DFT results

Within SevenNet-0 (machine-learned potential), rutile niobium dioxide (space group P4_2/mnm) is found to have a heat of formation of -2.45 eV per atom. When it is measured, the formation enthalpy is -797 kJ/mol (rutile type).
Within r2SCAN meta-GGA, In3Ag3Y3SrBa2 (space group Imm2) is found to have an a of 5.545 Å, a cell parameter along the b axis of 16.63 Å, a lattice parameter c of 7.721 Å, a D_calc of 6.049 g/cm³ and an avg. NN distance rNN of 3.291 Å.
ordered Nb2In0.5Ga0.5C (space group P-6m2) (-2.4% biaxial strain in the (0001) plane) was studied in PET-MAD-S 1.6 (machine-learned potential), where its volume equals 14.7 Å³/atom.
Within rev-vdW-DF2, ordered Zn0.25Hg0.75P2 (space group C2/m) (+1.5% biaxial strain in the (100) plane) (remark: doubtful: a label or description may not fit the structure that was computed) is found to have an electronic DOS in a window of about ±0.4 eV centered on the Fermi energy of 0.181 states/eV per atom.
Within r2SCAN+SOC, TiSc3O (space group Pm-3m) (remark: not the ground state; doubtful: differences from other cells or methods may come from unequal k-meshes, smearings or other settings) is found to have a maximum atom-resolved spin moment of 1.324 μ_B.
Within r2SCAN meta-GGA, GaIr3La2Si4 (space group P-4m2) is found to have a heat of formation of -0.94 eV per atom.
delafossite AgInO2 (space group R-3m) (+1.2% shear strain between [11-20] and [0001]) was studied in BLYP+D3 (remark: doubtful), where its mh* (harmonic average over directions) equals 1.238 m_e.
HfPd3 (space group Pm-3m) was studied in r2SCAN meta-GGA, where its bulk modulus B equals 199 GPa.
ZrSiC2 (space group P3m1) (-0.75% biaxial strain in the (0001) plane) was studied in HSE06@PBE, where its theoretical min. direct gap equals 0.819 eV.
Within r2SCAN+D3(BJ)+SOC, C10H6S2 (space group P-1) is found to have a mh* (harmonic average over directions) of 3.794 m_e.
Within rVV10, C7H5Br2NO2 (space group P-1) (-1% uniaxial strain along [001]) is found to have a mh* (harmonic average over directions) of 2.911 m_e, a strain energy of 0.027 meV atom⁻¹ and an applied uniaxial stress (σ > 0 for tension) of -0.058 GPa.
Within PBEsol+SOC, GaCoMnTi (space group F-43m) (-1.6% biaxial strain in the (001) plane) is found to have an electronic DOS in a window of about ±0.2 eV centered on the Fermi energy of 1.050 states/eV per atom, a maximum atom-resolved spin moment of 0.895 μ_B and a maximum absolute site-resolved orbital moment m_orb of 0.042 μ_B.
WTa2Ge2 (space group P4/mbm) was studied in SOGGA, where its electronic DOS in a window of about ±0.2 eV centered on the Fermi energy equals 0.541 states/eV per atom.
Within GGA-PBEsol, CrHf2 (space group C2/m) is found to have a D_calc of 12.70 g/cm³, an avg. NN distance rNN of 2.537 Å, an a of 9.780 Å, a cell parameter along the b axis of 4.587 Å, a lattice parameter c of 5.735 Å and a β angle of the conventional unit cell of 123.8 deg.
PbFBr (space group Cmcm) (started as P21/m) was studied in HSE06 hybrid DFT, where its theoretical bandgap equals 3.75 eV.
C10H24P2O4 (space group C2/m) was studied in r2SCAN+D4, where its volume equals 9.4 Å³/atom.